{"formula": "substitutional Sc at a site 2.2 Å below the W(110) surface", "xc": "rev-vdW-DF2", "remark": "this method missed its lab check on pure metals", "Sc_W defect formation energy with chemical potentials from solid Sc and solid W [eV]": 0.04, "energy of segregation from the corresponding site 4.4 Å deep to this site (negative if favorable) [eV]": 0.06}
{"formula": "Rh in place of one Ir atom in the top plane of the stepped Ir(211) surface", "xc": "BEEF-vdW on rescaled rev-vdW-DF2 geometries", "remark": "the same calculation in rev-vdW-DF2 missed its lab check on pure metals", "Rh_Ir defect formation energy with chemical potentials from solid Rh and solid Ir [eV]": -0.37, "energy of segregation from the corresponding site 4.6 Å deep to this site (negative if favorable) [eV]": -0.31}
{"formula": "substitutional Ni at a site 2.3 Å below the Ru(10-11) surface", "xc": "rev-vdW-DF2", "remark": "this method missed its lab check on pure metals", "formation energy of substitutional Ni with respect to elemental solid Ru and ferromagnetic bulk Ni [eV]": 0.54, "energy of segregation from the corresponding site 4.4 Å deep to this site (negative if favorable) [eV]": 0.16}
{"formula": "one zinc atom incorporated substitutionally on the titanium sublattice 1.0 Å beneath the C49-TiSi2(021) surface terminated by silicon", "case": "a shortest, c intermediate, b longest axis, Zn relaxes off-site", "xc": "RPBE on rescaled rev-vdW-DF2 geometries", "remark": "the same calculation in rev-vdW-DF2 missed its lab check on pure metals; the real surface would probably be partly covered by its own adatoms", "Zn_Ti defect formation energy with chemical potentials from solid Zn and solid Ti [eV]": 2.06}
{"formula": "Br-doped ferromagnetic Ni(100) (one Ni site substituted, 3.4 Å below the surface)", "xc": "RPBE on rescaled rev-vdW-DF2 geometries", "remark": "the same calculation in rev-vdW-DF2 missed its lab check on pure metals", "formation energy of substitutional Br on the Ni site, with μ_Br from gas-phase HBr − ½ H2 and μ_Ni from ferromagnetic bulk Ni [eV]": 3.17, "energy of segregation from the corresponding site 5.2 Å deep to this site (negative if favorable) [eV]": 0.00}
{"formula": "W in place of one Ta atom 3.3 Å below the N-terminated ε-TaN(10-11) surface", "xc": "RPBE on rescaled rev-vdW-DF2 geometries", "remark": "the same calculation in rev-vdW-DF2 missed its lab check on pure metals", "W_Ta defect formation energy with chemical potentials from solid W and solid Ta [eV]": 1.42}
{"formula": "substitutional Mg at the Si site 1.6 Å below the Ni/Si-terminated NiSi(010) surface", "case": "c > a > b cell setting", "xc": "r2SCAN+rVV10 on rescaled rev-vdW-DF2 geometries", "remark": "the same calculation in rev-vdW-DF2 missed its lab check on pure metals", "Mg_Si defect formation energy with chemical potentials from solid Mg and solid Si [eV]": 0.90, "energy of segregation from the corresponding site 5.0 Å deep to this site (negative if favorable) [eV]": 0.07}
{"formula": "Nb_Mo in MoSi2(10-11) (hexagonal, Si termination, site depth 1.2 Å)", "xc": "BEEF-vdW on rescaled rev-vdW-DF2 geometries", "remark": "the same calculation in rev-vdW-DF2 missed its lab check on pure metals", "Nb_Mo defect formation energy with chemical potentials from solid Nb and solid Mo [eV]": -0.10, "energy of segregation from the corresponding site 4.6 Å deep to this site (negative if favorable) [eV]": 0.04}
{"formula": "V on Zr's site in amorphous Zr41Si11N48", "case": "mean over sites", "xc": "r²SCAN", "remark": "not checked against measurements; a learned potential made the glass", "formation energy of the substitutional atom, bulk V and Zr references [eV]": 1.57}
{"formula": "single Sc_Si defect 0.4 Å beneath the Si-terminated ZrSi2(021) surface", "case": "in the c < a < b setting", "xc": "rev-vdW-DF2", "remark": "this method missed its lab check on pure metals; run without spin, though it may be magnetic", "Sc_Si defect formation energy with chemical potentials from solid Sc and solid Si [eV]": 0.42, "energy of segregation from the corresponding site 5.3 Å deep to this site (negative if favorable) [eV]": -1.08}
{"formula": "Ir in place of one Al atom 1.1 Å below the Al-terminated Al3Ta(110) surface", "xc": "r2SCAN+rVV10 on rescaled rev-vdW-DF2 geometries", "remark": "the same calculation in rev-vdW-DF2 missed its lab check on pure metals", "Ir_Al defect formation energy with chemical potentials from solid Ir and solid Al [eV]": -0.13, "energy of segregation from the corresponding site 4.0 Å deep to this site (negative if favorable) [eV]": -0.78}
{"formula": "Pd in place of one Cu atom in the top plane of the Cu(111) surface", "xc": "rev-vdW-DF2", "remark": "this method missed its lab check on pure metals", "Pd_Cu defect formation energy with chemical potentials from solid Pd and solid Cu [eV]": -0.48, "energy of segregation from the corresponding site 4.1 Å deep to this site (negative if favorable) [eV]": -0.06}
{"formula": "Sn in place of one N atom 4.3 Å below the TiN(100) surface", "xc": "BEEF-vdW on rescaled rev-vdW-DF2 geometries", "remark": "the same calculation in rev-vdW-DF2 missed its lab check on pure metals", "substitution energy (Sn taken from solid α-Sn, N returned to gaseous NH3 minus 3/2 H2) [eV]": 10.70}
{"formula": "C in place of one Ti atom 5.1 Å below the Si/Ti-terminated TiSi(210) surface", "case": "axes b < c < a, C relaxes off the site", "xc": "r2SCAN+rVV10 on rescaled rev-vdW-DF2 geometries", "remark": "the same calculation in rev-vdW-DF2 missed its lab check on pure metals", "reaction energy for C substitution on the Ti site, consuming CH4(g) and producing 2 H2(g) and Ti(s) [eV]": 6.05}
{"formula": "Pd on Ni's site in amorphous Ni55W45", "case": "mean over sites", "xc": "RPBE on r2SCAN geometries", "remark": "not checked against measurements; a learned potential made the glass", "formation energy of the substitutional atom, bulk Pd and Ni references [eV]": 0.43}
{"formula": "Ta-site Ga in amorphous Ta39Al14N47", "case": "mean value over the sites sampled", "xc": "RPBE on r2SCAN geometries", "remark": "not checked against measurements; a learned potential made the glass", "formation energy of the substitutional atom, bulk Ga and Ta references [eV]": 2.04}